Relaxed structures from a DFT study of a regular O atom near the interface of SiO2 on 4H-SiC(1-100)

They can include metastable forms and reference structures, such as a clean host or a free molecule. Learned potentials proposed many of the starting structures, and made any amorphous part.

A reaction's end (C80H5O69Si112, charge +1), relaxed in HSE06:
266
Lattice="12.3112 0 0 0 10.0772 0 -0.1149 0.7693 25.09" pbc="T T T"
Si 7.632 5.135 0.204
Si 4.532 5.268 0.187
C 7.76 7.056 0.239
C 1.514 7.183 0.239
C 4.627 7.19 0.171
H 3.048 10.031 0.187
Si 1.494 5.291 0.325
Si 10.762 5.14 0.366
C 10.746 7.033 0.384
Si 3.038 2.782 1.129
C 9.162 4.536 1.132
C 6.083 4.572 1.061
Si 6.156 7.776 1.105
Si -0.002 2.645 1.167
Si 6.108 2.686 1.16
Si 9.197 2.687 1.24
C 0 4.534 1.18
C 3.045 4.676 1.194
Si 3.066 7.762 1.15
Si 9.237 7.764 1.225
Si 12.301 7.762 1.183
C 3.058 9.628 1.208
C 9.206 9.65 1.193
C 12.251 9.637 1.199
C 6.18 9.653 1.179
Si 4.599 0.203 2.043
C 1.541 2.085 2.035
C 4.561 2.099 2.011
Si 1.513 0.193 2.055
Si 7.679 0.189 2.111
Si 10.742 0.185 2.108
C 7.646 2.083 2.079
C 10.755 2.078 2.075
Si 6.117 5.211 2.892
Si 9.186 5.205 2.928
C 3.062 7.135 2.926
C 6.155 7.111 2.872
C 12.292 7.099 2.937
Si 3.053 5.247 2.961
Si 12.291 5.198 2.956
C 9.205 7.103 2.953
Si 1.521 2.704 3.823
Si 4.578 2.706 3.808
Si 7.661 2.702 3.842
Si 10.751 2.7 3.842
C 1.518 4.594 3.844
C 4.592 4.597 3.81
C 7.651 4.59 3.806
C 10.734 4.588 3.816
Si 1.518 7.745 3.831
Si 7.67 7.734 3.831
Si 10.757 7.73 3.842
Si 4.605 7.751 3.802
C 1.508 9.632 3.826
C 4.603 9.638 3.813
C 7.677 9.62 3.856
C 10.745 9.617 3.857
Si -0.022 0.182 4.73
Si 3.053 0.182 4.708
Si 6.131 0.185 4.719
Si 9.214 0.179 4.743
C -0.022 2.079 4.709
C 3.051 2.078 4.701
C 6.119 2.077 4.693
C 9.21 2.076 4.718
Si 1.51 5.223 5.622
Si 4.593 5.224 5.592
Si 7.664 5.222 5.595
Si 10.742 5.222 5.601
C 1.515 7.117 5.607
C 4.602 7.12 5.577
C 7.672 7.114 5.595
C 10.75 7.112 5.606
Si -0.031 2.704 6.486
Si 3.046 2.702 6.475
Si 6.129 2.701 6.464
Si 9.215 2.702 6.496
C 3.056 4.593 6.494
C 6.124 4.588 6.464
C 9.209 4.591 6.48
C 12.272 4.593 6.495
Si -0.027 7.739 6.505
Si 3.061 7.739 6.487
Si 6.137 7.742 6.48
Si 9.213 7.741 6.495
C -0.026 9.627 6.497
C 3.051 9.627 6.48
C 6.136 9.629 6.482
C 9.219 9.628 6.504
C 4.592 2.074 7.324
C 7.668 2.076 7.349
C 1.5 2.076 7.354
C 10.755 2.085 7.393
Si 1.51 10.259 7.378
Si 4.592 10.257 7.357
Si 7.676 10.261 7.373
Si 10.756 10.264 7.399
Si 6.125 5.221 8.235
C 6.147 7.113 8.243
Si 3.056 5.22 8.283
Si 9.212 5.225 8.263
Si 12.264 5.223 8.282
C -0.035 7.115 8.284
C 3.063 7.114 8.268
C 9.215 7.118 8.264
Si 1.489 2.694 9.125
Si 4.596 2.702 9.078
Si 7.667 2.705 9.119
C 1.491 4.584 9.145
C 7.659 4.592 9.09
Si 4.624 7.728 9.142
Si 7.679 7.746 9.148
C 4.599 9.612 9.118
C 7.685 9.63 9.14
Si 10.756 2.71 9.184
C 4.61 4.591 9.163
C 10.73 4.602 9.207
Si 1.515 7.739 9.153
Si 10.734 7.745 9.183
C 1.504 9.626 9.153
C 10.761 9.634 9.173
C 3.055 2.043 9.905
C 6.112 2.067 9.95
C 9.199 2.077 10.013
Si 3.063 10.223 10.006
Si 6.132 10.261 9.988
Si 9.221 10.272 10.042
C -0.012 2.094 10.103
Si -0.019 10.267 10.084
Si 7.65 5.231 10.837
Si 1.483 5.231 10.913
C 1.52 7.122 10.927
C 4.667 7.109 10.924
C 7.683 7.131 10.928
Si 4.65 5.216 10.975
Si 10.718 5.254 11.015
C 10.713 7.147 10.986
Si 3.037 2.695 11.603
Si 6.07 2.672 11.703
C 3.034 4.584 11.734
Si 9.211 2.683 11.785
C 6.209 4.545 11.844
C 9.121 4.562 11.775
Si 3.112 7.692 11.769
Si -0.029 7.758 11.804
Si 6.177 7.802 11.82
C 3.078 9.565 11.786
C 6.141 9.676 11.751
C 9.225 9.694 11.83
Si -0.01 2.748 11.919
C -0.045 4.645 11.92
Si 9.176 7.818 11.863
C -0.015 9.622 11.88
C 1.617 2.046 12.647
C 4.517 2.09 12.58
C 7.606 2.119 12.625
Si 4.595 10.277 12.64
C 10.737 2.085 12.704
Si 1.575 10.217 12.684
Si 7.651 10.331 12.66
Si 10.765 10.292 12.785
O 8.696 4.939 13.127
O 3.279 6.922 13.223
O 12.235 7.098 13.303
Si 2.986 5.332 13.438
O 6.386 7.5 13.447
Si 7.156 4.442 13.504
O 8.973 7.564 13.493
Si 0.08 5.504 13.606
H 10.668 2.476 13.728
O 2.122 2.523 13.925
O 7.316 2.832 13.862
H 4.636 9.826 14.046
Si 3.761 2.778 14.111
O 1.561 5.245 14.181
O 1.744 9.701 14.213
O 7.611 9.722 14.174
O 3.998 4.402 14.313
Si 7.658 8.096 14.314
O 10.826 9.838 14.362
O 6.638 5.118 14.841
O 11.389 5.09 14.802
O 4.185 2.09 15.484
Si 1.767 9.003 15.665
O 2.789 7.738 15.786
O 7.658 7.818 15.908
Si 11.189 9.423 15.887
O 0.24 8.541 15.963
Si 11.342 4.686 16.363
Si 6.109 5.165 16.359
O 11.022 3.102 16.454
O 5.088 6.422 16.452
O 9.959 8.684 16.601
O 2.294 10.109 16.741
O 11.505 0.623 16.807
Si 4.008 7.537 16.844
Si 4.198 2.849 16.911
O 5.484 3.797 16.948
O 2.956 3.862 17.117
O 0.451 4.931 17.138
O 10.133 5.451 17.096
O 4.638 9.039 17.095
O 7.426 5.267 17.241
Si 8.506 8.35 17.213
Si 11.696 2.042 17.467
O 0.931 2.428 17.724
Si 3.601 10.166 17.703
Si 1.528 3.929 17.842
O 4.194 1.581 17.925
O 7.765 9.633 17.942
Si 8.795 5.538 17.991
O 3.341 7.113 18.268
O 8.666 7.146 18.325
O 11.028 2.155 18.93
O 8.863 4.381 19.15
O 3.197 9.623 19.181
O 1.785 4.343 19.383
Si 7.998 10.217 19.459
Si 3.305 8.058 19.576
O 9.563 9.807 19.617
O 7.861 1.791 19.756
Si 8.535 3.248 20.286
O 4.713 7.839 20.347
O 2.021 7.66 20.433
O 11.649 8.163 20.378
O 6.994 9.319 20.447
Si 11.261 2.185 20.527
Si 10.652 9.403 20.725
Si 1.192 4.35 20.88
O 11.505 0.663 21.049
O 0.169 3.106 21.033
O 9.871 2.799 21.084
O 0.383 5.753 21.08
Si 0.584 7.359 21.077
Si 6.106 8.093 21.07
O 6.916 6.695 21.254
O 7.74 4.168 21.417
O 9.639 8.984 21.928
O 2.425 4.154 21.951
Si 7.764 5.616 22.143
O 9.214 6.404 22.325
O 0.617 7.918 22.586
O 5.701 8.403 22.651
Si 9.415 7.852 22.996
O 2.985 8.925 23.094
H 7.051 8.343 23.367
Si 2.743 4.513 23.496
Si 1.44 8.791 23.646
O 7.308 5.499 23.707
Si 4.495 8.944 23.656
O 0.804 10.303 23.701
O 4.094 5.43 23.761
O 4.97 10.508 23.764
O 7.657 0.865 23.89
O 10.511 0.864 23.911
O 1.464 5.427 23.916
O 7.927 8.225 23.874
H 10.695 5.524 24.035
O 10.548 8.137 24.076
Si 12.008 1.037 24.576
Si 6.183 1.127 24.586
Si 9.089 1.206 24.622
O 2.871 3.27 24.571
O -0.08 2.653 24.775
O 5.985 2.73 24.762
O 9.079 2.822 24.824
